Computed values

HSE06 predicts that GeSnO3 (Pm-3m) has a volume of 12.8 Å³/atom.